Computed values

We ran HSE06@PBE on a 2D form of SnO [Pmn2_1] (3-layer stack) and found that its ionization energy is 5.59 eV. In the lab, SnO (P4/nmm) shows an ionisation energy of 4.65 eV (film, p-type, measured in air, photoelectron spectroscopy in air). When a (010) slab of Al2Ga4Sb3As3 [Cm] (6.3 Å thick layer) is calculated with GGA-PBEsol, the ionization energy is 4.86 eV.